Calculated properties

## cubic Sr6ZrO8 [Fm-3m], P = 8 GPa
vdW-DF results
calculated electronic band gap: 3.97 eV

## HfZrPd2Cu2Al2 [P-4m2]
DFT (r2SCAN) results
formation energy: -0.62 eV atom⁻¹

## rhombohedral MgGa2HfO6 [R3]
hybrid DFT (HSE06) results
softest optical mode frequency at q = 0 (negative if unstable): 144.5 cm-1

## tetragonal Ba2SrRuSe6 [I4/m]
optB86b-vdW results
magnetic moment per atom: 0.05 μB per atom